Calculated properties

We ran PBEsol on YSc4N5 (space group R-3m) (+0.8% biaxial strain in the (10-10) plane) and found that its strain component in the direction normal to (10-10) is -0.390 %.

We ran PBEsol on In4P3As (space group R-3m) (-2.4% biaxial strain in the (10-10) plane) and found that its strain component in the direction normal to (10-10) is 2.306 %.